formula  system  theory  smallest bond length d(Mo–Mo) [Å]  d_max(Mo–Mo) [Å]  Mo–Br bond length to the adsorbate [Å]
bare (110)-oriented molybdenum surface  surface Mo atom (bonded to 10 Mo, and to Br of the adsorbate; level with the adsorbate-free surface's top heavy atom; one of 3 alike) beside adsorbed atomic Br, coverage 0.89 per nm²  r²SCAN+rVV10  2.66  3.16  2.70